First-principles data

c-sodium tetrathioantimonate, shear strain of +4.5% between the [001] and [110] directions by PBEsol -> lowest optical phonon at the zone centre (negative if imaginary) 57.57 cm⁻¹, mean electronic relative permittivity 5.082, long-wavelength refractive index (mean over directions) 2.254
rhombohedral ordered Ta0.5Nb0.5P (R-3m) by MACE-MPA-0 (machine-learned potential) -> lowest optical phonon at the zone centre (negative if imaginary) 61.32 cm⁻¹
tetragonal ordered In0.25Ga0.25Al0.5Sb (P-4m2), uniaxially strained by +2% along [110] by PBE+D3(BJ) (remark: doubtful: the gap is so narrow that the bands may be inverted) -> electron effective mass 0.02 electron masses
orthorhombic CoSO4 (cobaltous sulfate) (Cmcm), (100) in-plane biaxial strain of -2.4% by SevenNet-0 (machine-learned potential) -> energy relative to the unstrained cell 3.293 meV/atom, mean in-plane stress, positive in tension -1.992 GPa
orthorhombic intermetallic TiTaAl6 (Cmmm), (010) in-plane biaxial strain of +1.5% by PET-OMAD-S (machine-learned potential) -> energy relative to the unstrained cell 5.854 meV/atom, mean in-plane stress, positive in tension 3.914 GPa
LaTaO4 (P-4m2) by WC (remark: doubtful: it includes the strain energy of another functional's geometry) -> formation energy -2.98 eV per atom
NbSn2S5Se (P3m1) by r²SCAN+D3(BJ) -> volume 22.2 Å³ per atom
AuAg2CuIn12 (Pmm2), +1.6% biaxial strain in the (100) plane by PBEsol (remark: doubtful) -> energy relative to the unstrained cell 2.298 meV/atom